intermediate in the aqueous oxidation of the Ge-Si bond of Ge(GeH3)2(OH)-SiH3 (a cluster model of SiGe) by peracetic acid, 3 further explicit waters, etchant at 1 mol/L, multistep oxidation; at this point: with the bond whole
functional: ωB97M-V/SMD//B3LYP-D4
Wiberg bond index (WBI) for the Ge-Si bond to the departing group: 0.86
intrinsic atomic orbital partial charge on the central germanium atom: 0.29 e
charge of the departing Si atom in the intrinsic atomic orbital basis: 0.61 e